* Ba₃Sm₄O₉ [R3]: r2SCANh (remark: 4f levels left out) calculated direct band gap 4.44 eV, calculated band gap including spin-orbit coupling 4.40 eV